- Bi substituting for Ta in amorphous Ta4N5, mean of the per-site values: PBEsol on r2SCAN geometries (remark: not checked against measurements; a learned potential made the glass) energy of substitution with Bi and Ta chemical potentials taken from the bulk elements 4.24 eV
- Nb_Si defect 5.1 Å beneath the Si/Ti-terminated (0001) surface of Ti5Si3: rev-vdW-DF2 (remark: this method missed its lab check on pure metals) E_f(Nb_Si) with respect to solid Nb and Si 3.31 eV
- H-doped ferromagnetic Ni(100) (one Ni site substituted, 1.7 Å below the surface), H at the side of the vacancy, vacancy formation included: r2SCAN+rVV10 on rescaled rev-vdW-DF2 geometries (remark: the same calculation in rev-vdW-DF2 missed its lab check on pure metals) E_sub(H_Ni), references ½ H2 gas and FM solid Ni 0.67 eV, segregation energy ΔE_seg referenced to a like site 5.2 Å beneath the surface (negative values favour this site) -0.73 eV
- Sc-doped Cu(111) (one substitutional dopant, site 2.1 Å below the surface): RPBE on rescaled rev-vdW-DF2 geometries (remark: the same calculation in rev-vdW-DF2 missed its lab check on pure metals) E_f(Sc_Cu) with respect to solid Sc and Cu -0.27 eV, segregation energy ΔE_seg referenced to a like site 4.1 Å beneath the surface (negative values favour this site) -0.10 eV
- Ag substituting for Pd in amorphous Pd80Si20, mean of the per-site values: PBEsol on r2SCAN geometries (remark: not checked against measurements; a learned potential made the glass) energy of substitution with Ag and Pd chemical potentials taken from the bulk elements 0.55 eV
- Rh in place of one Ti atom 0.2 Å below the TiN(100) surface: RPBE on rescaled rev-vdW-DF2 geometries (remark: the same calculation in rev-vdW-DF2 missed its lab check on pure metals) E_f(Rh_Ti) with respect to solid Rh and Ti 4.38 eV, segregation energy ΔE_seg referenced to a like site 4.2 Å beneath the surface (negative values favour this site) -1.10 eV
- Nb-doped Rh(100) (one substitutional dopant, site 3.7 Å below the surface): BEEF-vdW on rescaled rev-vdW-DF2 geometries (remark: the same calculation in rev-vdW-DF2 missed its lab check on pure metals) E_f(Nb_Rh) with respect to solid Nb and Rh -1.66 eV
- Zr_Co in CoAl(110) (Al/Co-terminated, site depth 4.1 Å): r2SCAN+rVV10 on rescaled rev-vdW-DF2 geometries (remark: the same calculation in rev-vdW-DF2 missed its lab check on pure metals; the slab may have a lower magnetic state) substitution energy of Zr for Co relative to solid Zr and ferromagnetic bulk Co 3.17 eV
- Bi substituting for Ni in amorphous Ni50Zr50, mean of the per-site values: RPBE on r2SCAN geometries (remark: not checked against measurements; a learned potential made the glass; only 2 sites gave a value) energy of substitution with Bi and Ni chemical potentials taken from the bulk elements 1.11 eV
- Sc_Ti in TiSi2(111) (C54 phase, Si-terminated, site depth 1.8 Å), indices refer to a cell with a < b < c: BEEF-vdW on rescaled rev-vdW-DF2 geometries (remark: the same calculation in rev-vdW-DF2 missed its lab check on pure metals; the clean surface is partly reconstructed) E_f(Sc_Ti) with respect to solid Sc and Ti 0.04 eV, segregation energy ΔE_seg referenced to a like site 4.7 Å beneath the surface (negative values favour this site) -0.69 eV
- Rh in place of one Si atom 5.0 Å below the Ni/Si-terminated NiSi(010) surface, axes b < a < c: rev-vdW-DF2 (remark: this method missed its lab check on pure metals) E_f(Rh_Si) with respect to solid Rh and Si 1.92 eV
- V on Cu's site in amorphous Cu50Zr50, mean over sites: PBEsol on r2SCAN geometries (remark: not checked against measurements; a learned potential made the glass) energy of substitution with V and Cu chemical potentials taken from the bulk elements 0.95 eV
- V on W's site in amorphous Ni55W45, mean over sites: DFT (r2SCAN) (remark: not checked against measurements; a learned potential made the glass; only 1 site gave a value) energy of substitution with V and W chemical potentials taken from the bulk elements -0.34 eV
- Zn substituting for Mo in amorphous MoN, mean of the per-site values: RPBE on r2SCAN geometries (remark: not checked against measurements; a learned potential made the glass) energy of substitution with Zn and Mo chemical potentials taken from the bulk elements 1.50 eV
- one gallium atom incorporated substitutionally on the tantalum sublattice 3.3 Å beneath the epsilon-TaN(10-11) surface terminated by nitrogen: BEEF-vdW on rescaled rev-vdW-DF2 geometries (remark: the same calculation in rev-vdW-DF2 missed its lab check on pure metals) energy change on replacing one tantalum atom with gallium drawn from gaseous GaH3 less 3/2 H2, the removed atom going to solid tantalum 1.98 eV
- Nb_Si in CoSi2(110) (Co/Si-terminated, site depth 3.8 Å): BEEF-vdW on rescaled rev-vdW-DF2 geometries (remark: the same calculation in rev-vdW-DF2 missed its lab check on pure metals) E_f(Nb_Si) with respect to solid Nb and Si 0.49 eV
- H substituting for one Pd atom in the first layer of the Pd(100) surface, H at the side of the vacancy, vacancy formation included: RPBE on rescaled rev-vdW-DF2 geometries (remark: the same calculation in rev-vdW-DF2 missed its lab check on pure metals) energy to substitute H for Pd, with H from ½ H2(g) and Pd returned to Pd(s) 0.19 eV, segregation energy ΔE_seg referenced to a like site 3.9 Å beneath the surface (negative values favour this site) -0.68 eV
- one Ga atom replacing one Si atom 5.3 Å under the Si-terminated (021) face of ZrSi2, c shortest, b longest axis (c < a < b): BEEF-vdW on rescaled rev-vdW-DF2 geometries (remark: the same calculation in rev-vdW-DF2 missed its lab check on pure metals) energy change on replacing one silicon atom with gallium drawn from gaseous GaH3 less 3/2 H2, the removed atom going to solid silicon -1.08 eV
- In in place of one Ni atom 1.4 Å below the Al-terminated NiAl(100) surface, In relaxes off the site: RPBE on rescaled rev-vdW-DF2 geometries (remark: the same calculation in rev-vdW-DF2 missed its lab check on pure metals; the clean slab may be magnetic; metastable, as the impurity lies over 1 eV lower away from the site) substitution energy of In for Ni (In referenced to gas-phase InH3 minus 3/2 H2, Ni to ferromagnetic bulk Ni) 0.55 eV
- Pd_Rh in RhAl(110) (Al/Rh-terminated, site depth 2.3 Å): rev-vdW-DF2 (remark: this method missed its lab check on pure metals) E_f(Pd_Rh) with respect to solid Pd and Rh 0.30 eV, segregation energy ΔE_seg referenced to a like site 4.3 Å beneath the surface (negative values favour this site) -0.25 eV
- H_Ti in TiSi(210) (Si/Ti-terminated, site depth 0.4 Å), axes b < c < a, H sits at the side of the vacancy, whose formation is included: r2SCAN+rVV10 on rescaled rev-vdW-DF2 geometries (remark: the same calculation in rev-vdW-DF2 missed its lab check on pure metals) energy to substitute H for Ti, with H from ½ H2(g) and Ti returned to Ti(s) 2.17 eV, segregation energy ΔE_seg referenced to a like site 5.1 Å beneath the surface (negative values favour this site) -1.28 eV
- Pd substituting for Ti in amorphous TiB2, mean of the per-site values: RPBE on r2SCAN geometries (remark: not checked against measurements; a learned potential made the glass) energy of substitution with Pd and Ti chemical potentials taken from the bulk elements 1.71 eV
- Sn on Ta's site in amorphous Ir45Ta55, mean over sites: RPBE on r2SCAN geometries (remark: not checked against measurements; a learned potential made the glass; only 2 sites gave a value) energy of substitution with Sn and Ta chemical potentials taken from the bulk elements 1.00 eV
- one Pd atom replacing one Si atom 1.9 Å under the Si-terminated (011) face of PtSi, lattice constants ordered b < a < c: r2SCAN+rVV10 on rescaled rev-vdW-DF2 geometries (remark: the same calculation in rev-vdW-DF2 missed its lab check on pure metals) E_f(Pd_Si) with respect to solid Pd and Si 1.16 eV, segregation energy ΔE_seg referenced to a like site 5.1 Å beneath the surface (negative values favour this site) 0.20 eV
- La substituting for W in amorphous W64B20N16, mean of the per-site values: RPBE on r2SCAN geometries (remark: not checked against measurements; a learned potential made the glass) energy of substitution with La and W chemical potentials taken from the bulk elements 1.56 eV
- Re substituting for W in amorphous W2C, mean of the per-site values: PBEsol on r2SCAN geometries (remark: not checked against measurements; a learned potential made the glass) energy of substitution with Re and W chemical potentials taken from the bulk elements 0.29 eV
- Rh in place of one Si atom in the top plane of the Si-terminated Mo3Si(110) surface: r2SCAN+rVV10 on rescaled rev-vdW-DF2 geometries (remark: the same calculation in rev-vdW-DF2 missed its lab check on pure metals) E_f(Rh_Si) with respect to solid Rh and Si 1.85 eV, segregation energy ΔE_seg referenced to a like site 3.2 Å beneath the surface (negative values favour this site) 0.49 eV
- La substituting for W in amorphous Ni55W45, mean of the per-site values: RPBE on r2SCAN geometries (remark: not checked against measurements; a learned potential made the glass; only 1 site gave a value) energy of substitution with La and W chemical potentials taken from the bulk elements 1.29 eV
- Sc substituting for one W atom in the first layer of the W(110) surface: BEEF-vdW on rescaled rev-vdW-DF2 geometries (remark: the same calculation in rev-vdW-DF2 missed its lab check on pure metals) E_f(Sc_W) with respect to solid Sc and W -1.02 eV, segregation energy ΔE_seg referenced to a like site 4.4 Å beneath the surface (negative values favour this site) -1.10 eV
- Sc in place of one Rh atom 0.5 Å below the Si-terminated MnP-type RhSi(011) surface, axes b < a < c, Sc relaxes off the site: rev-vdW-DF2 (remark: this method missed its lab check on pure metals) E_f(Sc_Rh) with respect to solid Sc and Rh 0.31 eV, segregation energy ΔE_seg referenced to a like site 3.3 Å beneath the surface (negative values favour this site) -0.50 eV
- Nb substituting for Ta in amorphous Ta4N, mean of the per-site values: PBEsol on r2SCAN geometries (remark: not checked against measurements; a learned potential made the glass) energy of substitution with Nb and Ta chemical potentials taken from the bulk elements -0.01 eV
- Ge substituting for Ti in amorphous Ru50Ti50, mean of the per-site values: DFT (r2SCAN) (remark: not checked against measurements; a learned potential made the glass; only 1 site gave a value) energy of substitution with Ge and Ti chemical potentials taken from the bulk elements 0.11 eV